formula & symmetry & case & theory & remark & net magnetic moment μ [μB/atom] \\
\hline
Rb$_2$NiCl$_5$ (rubidium nickel chloride) & #107 & (100) facet, 7.0-Å-thick slab & PBEsol & - & 0.12 \\
Ca$_2$CuFeO$_3$Se (100) surface & #129 & 5.7-Å-thick slab & HSE06 & - & 0.62 \\
FeCoNi6 & Fm-3m & - & PBEsol & - & 1.02 \\
LiMnIrO$_6$ (lithium manganese iridium oxide) & #149 & (11-20) facet, 5.0-Å-thick slab & r2SCAN & - & 0.33 \\
Ti$_3$In$_2$ intermetallic & #166 & (10-11) facet, 7.8-Å-thick slab & HSE06 & - & 0.72 \\
Mn$_2$ZnC (manganese zinc carbide) & #160 & (11-20) facet, 8.4-Å-thick slab & LDA & - & 0.85 \\
TiNiAl$_6$ intermetallic & #12 & (010) facet, 3.9-Å-thick slab & r2SCAN & - & 0.21 \\
FeAs$_4$ (iron arsenide) & #12 & (001) facet, 4.6-Å-thick slab & HSE06 & - & 0.39 \\
SmVO$_3$ (samarium vanadium oxide) & #62 & - & PBEsol & - & 1.24 \\
Mn$_2$FeCo$_5$Ni$_{12}$ intermetallic & #6 & - & HSE06 & doubtful: the run may have ended in a false, metastable or unconverged electronic or spin state & 1.52 \\
BaCuCrTe$_3$ (barium copper chromium telluride) & #11 & (010) facet, 4.2-Å-thick slab & HISS & - & 0.50 \\
PrCo2Si2 & I4/mmm, tetragonal & (100) surface, 3.9 Å thin film & MS-PBEl & - & 0.02 \\
ZrMnZn$_2$Cu$_2$ intermetallic & #44 & - & LDA & - & 0.46 \\
PtNiO$_2$ (platinum nickel oxide) & #166 & (11-20) facet, 8.5-Å-thick slab & PBEsol & not the ground state & 0.20 \\
TbPdIn intermetallic & #189 & - & HISS & - & 2.13 \\
LiMnZrS4 & Imma & - & LDA & - & 0.55 \\
MnFe$_2$Pd$_3$Ni$_3$ intermetallic & #155 & - & AM05 & - & 1.37 \\
Mn3PtS8 & R-3m & sheet, 1 layer & r2SCAN & - & 0.75 \\
KScRu$_2$O$_6$ (potassium scandium ruthenium oxide) & #44 & (100) facet, 11.3-Å-thick slab & HSEsol & - & 0.40 \\
Ge$_3$Ni$_2$O$_8$ (110) surface & #12 & 4.9-Å-thick slab & vdW-DF2 & - & 0.31 \\
PbMn$_2$I$_6$ (lead manganese iodide) & #12 & 2D form, 1-layer-thick film & LDA & - & 1.11 \\
D019 Co3Pt & P63/mmc & (0001) surface, 6.1 Å film & PBEsol & - & 1.48 \\
SrCuMnGe$_2$ (strontium copper manganese germanide) & #119 & - & r2SCAN & - & 0.78 \\
AgCuMnS$_4$Si & #82 & - & BEEF-vdW & - & 0.62 \\